Crystal	Space group	Case	Functional	Result
Co2Pt2Ni3	I4/mmm	-	r²SCAN	DOS within ~0.2 eV of E_F 1.028 states/eV per atom; electron spin polarization in an energy window around E_F -65.16 %; maximum local spin moment 2.055 μ_B
(0001)-oriented C40 tantalum digermanide surface	-	d_slab = 4.5 Å	GGA-PBEsol	DOS within ~0.2 eV of E_F 0.583 states/eV per atom
Ag5Sn	Cmmm	(100) surface, 8.4 Å film	WC	DOS within ~0.2 eV of E_F 0.282 states/eV per atom
TiNi2CuAl2	Amm2	(010) surface, 6.3 Å film	r2SCAN+rVV10	DOS within ~0.2 eV of E_F 0.658 states/eV per atom